[HSE06] an O vacancy near the interface of Si4O5N2 on Si(001), 4.7 Å into the amorphous Si4O5N2 from interface 1, total charge 0, reaction: among the atoms of Si-Si + HF, a step that breaks F-H and forms Si-H and Si-F (remark: one path at one site in one model; a more direct path may be much lower; the products have a lower arrangement; not checked against measurements): reverse barrier = 4.10 eV